Calculated properties

compound; symmetry; case; functional; remark; heat of formation [eV/atom]
MgHg2ZnTe4; R3m; R3m order with 10% unlike pairs; mBEEF; doubtful: it includes the strain energy of another functional's geometry; -0.50
Na3MnCl5; I4/mcm; -; r2SCAN; -; -1.82